Computed values

Ni4Cu3 (space group No. 139); PBEsol; calculated energy gap 0.00 eV
AgCu9 (space group No. 65), (100)-oriented surface, 7.3 Å film; SevenNet-0 (machine-learned potential); surface energy per unit area 1.38 J/m²
alpha-Ga2O3 (space group R-3c), (11-20) surface, 7.5 Å film; PBEsol; surface energy per unit area 1.52 J/m²
AgZnGaSe3 (space group No. 8); PBEsol (remark: doubtful: the gap is so narrow that the bands may be crossed or inverted); calculated lowest direct band-gap energy E_dir 0.051 eV
RuIr6Ga (space group No. 123), neutral point defect B_i, 32-atom cell, from the pure elements; MACE-MPA-0 (machine-learned potential); defect formation enthalpy ΔHf 0.11 eV
MgHfTi2C (space group No. 123), neutral point defect V_Hf, 30-atom cell, from the pure elements; PBEsol; defect formation enthalpy ΔHf 3.74 eV
Cs4IrRhBr10 (space group No. 139); PBEsol; D(E) averaged from about 0.4 eV below to about 0.4 eV above EF 0.771 states/eV per atom; spin polarization near EF -20.06 %; max. atomic spin moment ms 0.441 μ_B
Sn2ZnO3 (space group No. 31), neutral point defect V_O (next to 2 Sn and 1 Zn), 24-atom cell, from the pure elements; r2SCAN+rVV10; defect formation enthalpy ΔHf 3.70 eV
Cd2Hg2S3Se (space group No. 6); optB86b-vdW; calculated energy gap 0.00 eV
Mg2MnSe3 (space group No. 8), neutral point defect V_Se (next to 2 Mg and 2 Mn), 30-atom cell; HSE06 (remark: not the ground state); calculated widest band gap in the vicinity of the Fermi level 2.402 eV; calculated electronic gap between occupied and empty levels 2.402 eV; net magnetic moment of the simulation cell (spin only) 25 μ_B; max. atomic spin moment ms 4.551 μ_B
geikielite (magnesium titanium trioxide) (space group No. 148), point defect Fe_Ti, 1 in 8; B1WC (remark: doubtful: the run may have ended in a false, metastable or unconverged electronic or spin state); net magnetic moment of the simulation cell (spin only) 2 μ_B; max. atomic spin moment ms 1.931 μ_B
B20 NiSi (space group P213), In substituting for Si, 1 in 16; r2SCAN; lattice parameter a 4.501 angstrom; average distance from the dopant site to its 7 nearest neighbors 2.564 angstrom; change in average atomic volume 2.472 %
CsCaI3 (space group R-3c); LDA; calculated widest band gap in the vicinity of the Fermi level 3.581 eV; calculated electronic gap between occupied and empty levels 3.581 eV
Cd4HgO5 (space group No. 12), point defect S_O (next to 6 Cd), 1 in 15; LDA (remark: doubtful: it includes the strain energy of another functional's geometry); substitution energy 1.74 eV
Cd6ZnSTe6 (space group P1), Ga substituting for Cd (site 3 of 6), 1 in 12; PBEsol; substitution energy 0.88 eV
MnCu2Zn6 (space group No. 12); r2SCAN (remark: not the ground state); volume 13.4 Å3/atom
TaNb4 (space group I4/m); r2SCAN; lattice parameter a 7.385 angstrom; c-axis length 3.304 angstrom; density 10.19 g/cm³; average nearest-neighbour interatomic distance 2.839 angstrom; separation of the closest pair of atoms 2.829 angstrom
RuNi3Cu2 (space group No. 156); r2SCAN (remark: doubtful); volume 11.5 Å3/atom
Ta2Ge (space group Pnma), (100) surface, 6.8 Å film; PET-OMAD-S (machine-learned potential); surface energy per unit area 2.94 J/m²
InAl2Ga3PAs5 (space group No. 8); GFN1-xTB (tight binding); volume 23.2 Å3/atom
MnPdPt4 (space group No. 12); r2SCAN (remark: not the ground state); compression modulus 221 GPa
Ge2Bi2Te5 (space group R3m), In substituting for Ge (site 2 of 2), 1 in 8; r2SCAN+rVV10; lattice parameter a 4.272 angstrom; c-axis length 54.31 angstrom; average distance from the dopant site to its 3 nearest neighbors 2.961 angstrom; change in average atomic volume 0.437 %
Ta2W2SSe7 (space group No. 156), point defect Sb_Se (site 3 of 7), 1 in 21; r2SCAN+D3(BJ); substitution energy 2.31 eV
Pb6Se3STe2 (space group No. 5); PBEsol; volume 29.6 Å3/atom